{"compound": "gas-phase ligand substitution of WF6 with SiH3N(CH3)2, giving W(N(CH3)2)F5 and releasing SiH3F", "method": "PBE0-D3(BJ)//ωB97X-D3(BJ)", "remark": "not checked against measurements", "enthalpy change of the reaction at 298 K [kJ mol⁻¹]": -60.1}
{"compound": "reaction Ni(Me-amd)2* → Ni(CH3NC(CH3)NCH2)(Me-amd)* + H* on Ni/Si-terminated NiSi(111)", "system": "Me-amd: N,N'-dimethylacetamidinate", "method": "rev-vdW-DF2", "remark": "this method puts whole depositions too far uphill", "reaction energy with each species adsorbed separately [eV]": -1.02}
{"compound": "gas-phase ion-pair formation e⁻ + InH3(NMe3) → InH3⁻ + NMe3⁺ + e⁻", "method": "r2SCAN-D4//ωB97X-D3(BJ)", "remark": "not checked against measurements", "E_th (thermochemical, 0 K) [eV]": 7.73}
{"compound": "monoclinic HfO2", "space_group": "P21/c", "system": "Fe_Hf, most stable configuration of each charge state", "method": "DFT-r2SCAN", "remark": "the supercell may bias an open shell's anisotropy; not checked against measurements", "lowest principal value of the defect elastic dipole, q = -2, Fermi energy at the valence-band maximum (expansion positive) [eV]": -1.0, "intermediate principal value of the elastic dipole tensor (positive = expansive) for charge state -2, Fermi level at the VBM [eV]": 1.2, "largest principal value of the elastic dipole tensor in charge state -2 with the Fermi level at the VBM (positive for lattice expansion) [eV]": 9.0}
{"compound": "amorphous SiO2 with 4.1 OH per 100 Å² of surface", "system": "reaction W(CO)6 → W(CO)5* + CO at a full inhibitor layer of (dimethylamino)trimethylsilane (bound by SiMe3(NMe2) + H* → SiC3H9* + C2H7N; 2.8 per nm²), less one molecule per cell,, in-plane cell area 1.45 nm²", "method": "r2SCAN+rVV10", "remark": "not checked against measurements; one patch of a glass that a learned potential made; the slab has a lower form", "saddle-point energy relative to the isolated reactants [eV]": 1.07, "surface reaction barrier starting from the adsorbed state [eV]": 1.68, "increase in TS energy caused by the inhibitor, relative to the uninhibited surface, each at its best site [eV]": 0.48, "ΔE_r for forming the adsorbed products from the non-interacting reactants [eV]": 0.71, "overall reaction energy, separated reactants to separated products [eV]": 0.88}
{"compound": "AlN held in the flat h-BN-type structure with 25% cation substitution by indium arranged as complete [0001] columns", "system": "relaxed lattice, Al36In12N48 simulation cell", "method": "DFT-r2SCAN", "remark": "not checked against measurements", "cell parameter a [Å]": 3.392, "c-axis length [Å]": 4.438}
{"compound": "zinc-blende GeSi", "space_group": "F-43m", "system": "V on Si's site, ordered model, charge -1, 2 unpaired electrons", "method": "DFT-r2SCAN", "direction-independent on-site spring constant k of vanadium [eV/Å²]": 12.2}
{"compound": "substitutional O at the N site in an amorphous HfO2 stack between TiN(001) electrodes with 5.2 extra O/nm²", "system": "electrode side of interface 1, 4.3 Å from the interface, 6 Ti neighbours, 8.6×10¹³ /cm²", "method": "DFT-r2SCAN", "remark": "one site in one model", "shortest bond length of the O atom, to Ti [Å]": 2.19, "net Bader charge of the O atom [e]": -1.47}
{"compound": "gas-phase ligand exchange Nb((CH3)3CN)(N(CH3)2)3 + BH3 → NbH((CH3)3CN)(N(CH3)2)2 + BH2N(CH3)2", "method": "ωB97M-V//ωB97X-D3(BJ)", "Eckart tunneling coefficient of the highest-lying transition state at 100 °C": 1, "Eckart tunneling coefficient of the highest-lying transition state at 200 °C": 1, "Eckart tunneling coefficient of the highest-lying transition state at 300 °C": 1, "Eckart tunneling coefficient of the highest-lying transition state at 400 °C": 1}
{"compound": "uncovered (0001) face of ruthenium", "system": "surface Ru atom (bonded to 9 Ru, and to Cl and Hf of the adsorbate; 0.1 Å above the adsorbate-free surface's top heavy atom; one of 2 alike) beside the adsorbed product of the step HfCl4 → HfCl3* + Cl*, 0.99 nm⁻² coverage", "method": "r2SCAN ΔSCF on r2SCAN+rVV10 geometries", "remark": "its lab check passed, but had no case like this; the product may have lower forms", "ruthenium 3d5/2 electron binding energy below the Fermi level after calibration against a single experimental peak [eV]": 279.72, "Ru 3d5/2 core-level shift with respect to the substrate line [eV]": -0.27, "initial-state term of ΔE_B(Ru 3d5/2) relative to the substrate line [eV]": -0.23, "final-state component of the Ru 3d5/2 CLS (referenced to the substrate line) [eV]": -0.04}
{"compound": "InGaZnO4 with an amorphous structure", "system": "O atom (neighbours Ga at 1.85 Å (which has 4 O), Ga at 1.94 Å (4 O), Zn at 1.96 Å (4 O)), defect-free, melt-quenched sample 5, broadened by 1 eV, energy scale aligned to the experimental peak of ZnO", "method": "LAK with a full core hole on r2SCAN geometries", "remark": "such values missed their lab check; a learned potential made the glass", "oxygen K-edge XAS onset (0.25 Mb cross-section threshold) [eV]": 532.19, "O K-edge XAS centroid (528–548 eV) [eV]": 538.75, "position of the 1st of 3 absorption peaks at the O K edge [eV]": 535.2, "position of the 2nd of 3 oxygen K-edge absorption peaks [eV]": 538.1, "O K-edge photoabsorption peak location (no. 3 of 3) [eV]": 545.9}
{"compound": "freestanding (-101)-oriented monoclinic Hf0.5Zr0.5O2 (P21/c) thin film with a thickness of 10 cation layers", "system": "Hf/Zr/Hf/Zr plane sequence, bare faces", "method": "r2SCAN+rVV10", "remark": "not checked against measurements", "cation layer 1–2 spacing (surface layer = 1, avg. of both sides) [Å]": 1.788, "cation layer 2–3 spacing (surface layer = 1, avg. of both sides) [Å]": 1.938, "cation layer 3–4 spacing (surface layer = 1, avg. of both sides) [Å]": 1.998, "cation layer 4–5 spacing (surface layer = 1, avg. of both sides) [Å]": 1.956, "cation layer 5–6 spacing (surface layer = 1, avg. of both sides) [Å]": 1.972}
{"compound": "amorphous In-Zn oxide (In:Zn = 1:1)", "system": "O atom (of a hydroxyl; neighbours Zn at 1.96 Å (which has 4 O), Zn at 2.03 Å (5 O), Zn at 2.07 Å (5 O); H at 1.017 Å; 1.02 Å from the defect) at interstitial H (charge +1; as a hydroxyl; nearest metals Zn at 2.2 Å, Zn at 2.4 Å, Zn at 2.5 Å, In at 2.6 Å and In at 2.7 Å), 1 eV broadening, energy scale calibrated to ZnO's measured peak", "method": "r2SCAN with a full core hole", "remark": "not checked against measurements; a learned potential made the glass; includes a lasting rearrangement of the glass", "σ_peak (O K-edge absorption, 1st of 3 peaks) [Mb]": 0.83, "O K-edge XAS peak cross-section (peak 2 of 3) [Mb]": 1.45, "absolute height of the 3rd of 3 oxygen K-edge absorption peaks [Mb]": 1.40}
{"compound": "Si dangling bond (backed by three N) near the interface of SiO2 on Si3N4 (model 2)", "system": "depth in a-Si3N4 = 5.4 Å, relative to interface 1", "method": "TASK", "remark": "one site in one model; shallow levels aren't counted; the defect moves or rebonds away from this site", "preferred charge state for a Fermi level at the valence band top of amorphous Si3N4 [e]": 1, "stable charge state at the CBM of amorphous Si3N4 [e]": -1}
{"compound": "wurtzite GaN", "space_group": "P63mc", "system": "v_Ga–Mn_Ga pair, total magnetization (μB): 2 for q = -1, 3 for q = -2", "method": "DD-r2SCAN", "remark": "the spin is unsure; may be a broken-symmetry spin state; such values missed their lab check", "emission bandwidth at 0 K for electron capture by a center of charge -1 [eV]": 0.42, "photoluminescence linewidth at 0 K for recombination of a valence-band hole with the defect in charge state -2 [eV]": 0.38}
{"compound": "a-InGaO (In:Ga = 1:5)", "system": "O atom (bonded to 3 Ga; 2.70 Å from the defect) at interstitial H (charge +1; as a hydroxyl; nearest metals Ga at 2.3 Å, Ga at 2.6 Å, Ga at 2.6 Å, Ga at 2.7 Å and Ga at 2.9 Å)", "method": "LAK on r2SCAN geometries", "remark": "such values missed their lab check; a learned potential made the glass", "¹⁷O QCC (C_Q) [MHz]": 4.87}
{"compound": "gaseous LuMe2", "system": "name: dimethyllutetium", "method": "ωB97X-D3(BJ)", "vibrational zero-point energy [eV]": 1.798}
{"compound": "a-InZnO (In:Zn = 1:5)", "system": "O atom (neighbours Zn at 1.94 Å (which has 4 O), Zn at 1.96 Å (4 O), Zn at 2.00 Å (4 O), In at 2.20 Å (6 O)), non-defective cell, melt-quench realization 1", "method": "r2SCAN ΔSCF", "remark": "not checked against measurements; a learned potential made the glass", "ΔE_B(O 1s) with respect to the pristine-film O average [eV]": 0.18}
{"compound": "diamond cubic Si", "space_group": "Fd-3m", "system": "interstitial Os, net spin 1 μB at charge +1 and 2 μB at charge 0", "method": "DFT-HSE06", "remark": "such barriers missed their lab check, and real ones can be far lower", "Marcus barrier for hole capture in charge state 0 [eV]": 1.18}
{"compound": "polar orthorhombic (Pca21) Hf0.5Zr0.5O2 with Ga on 6.25% of the cation sites and compensating vacancies on 1.56% of the O sites", "system": "(111) film at -1% biaxial strain, one quasi-random Hf15Zr15Ga2O63 cell, uniform polarization reversal with oxygen crossing the cation planes, through Pbcm", "method": "HSE06 on r2SCAN+rVV10 geometries", "computed VBM–CBM gap (at the transition state) [eV]": 4.92}
{"compound": "Ir(111) slab with a p(2×2) array of O adatoms in threefold fcc positions (¼ monolayer)", "system": "C atom (bonded to H, 2 C and Mg; one of 5 alike) of intact adsorbed MgCp2, 0.98 nm⁻² coverage", "method": "PBEsol ΔSCF on r2SCAN+rVV10 geometries", "remark": "its lab check passed, but had no case like this; partly dissociated, with a bond stretched by over 18%", "carbon 1s electron binding energy below the Fermi level after calibration against a single experimental peak [eV]": 283.93}
{"compound": "substitutional La on the Hf site with a paired O vacancy at the 180° domain boundary on the (100) plane in polar Pca2₁ HfO2", "system": "defect complex of charge +1 at (0.5, 0, 0.5) and (0.25, -0.25, 0.25) in the paraelectric parent cell, 3-coordinated O site, one per 51 Å² of wall, tetragonal pattern unreversed, polar layers unshifted, oxygen staying within its cation tetrahedron as the wall advances", "method": "LDA on r2SCAN+rVV10 geometries", "remark": "not checked against measurements; the defect changes its form as the wall passes; a layer can be half reversed, so the wall's places are only nominal; the wall slides freely from some places; the fixed cell favours places midway through a step; depends on the cell's width; uncorrected for its images' field, which can attract the wall", "E_a for the wall step through the defect, easier direction [eV]": 0.178, "barrier to the wall stepping through the defect in the less favourable direction [eV]": 0.485, "overall migration barrier of the domain wall past the defect in the easier direction [eV]": 0.698, "overall energy barrier for the domain wall to pass the defect, harder direction [eV]": 1.526}
{"compound": "F adatom on bare AlN(10-10)", "method": "transition-state theory on rev-vdW-DF2 with r2SCAN+rVV10's prefactor", "remark": "the same calculation in r2SCAN+rVV10 missed its lab check on barriers", "hopping rate per path in the second easiest direction at 25 °C [s⁻¹]": 3.8e-35, "hopping rate per path in the second easiest direction at 100 °C [s⁻¹]": 1.5e-25, "hopping rate per path in the second easiest direction at 250 °C [s⁻¹]": 1.4e-14, "hopping rate per path in the second easiest direction at 400 °C [s⁻¹]": 1.7e-08}
{"compound": "rocksalt MgO", "system": "Nb_Mg, neutral charge state, spin moment 3 μ_B, defect density 1×10²⁰ cm⁻³", "method": "HSE06 (partly with r2SCAN force constants) + T-matrix and Boltzmann transport", "remark": "the same calculation in r2SCAN missed its lab check; leaves out scattering by the defect's spin or reorientation", "average inverse relaxation time for phonon-defect scattering at 2 THz (force-constant change ΔK only) [ns⁻¹]": 0.26, "average inverse relaxation time for phonon-defect scattering at 3 THz (force-constant change ΔK only) [ns⁻¹]": 1.2, "average inverse relaxation time for phonon-defect scattering at 4 THz (force-constant change ΔK only) [ns⁻¹]": 3.6, "average inverse relaxation time for phonon-defect scattering at 6 THz (force-constant change ΔK only) [ns⁻¹]": 15, "average inverse relaxation time for phonon-defect scattering at 8 THz (force-constant change ΔK only) [ns⁻¹]": 38, "average inverse relaxation time for phonon-defect scattering at 12 THz (force-constant change ΔK only) [ns⁻¹]": 130}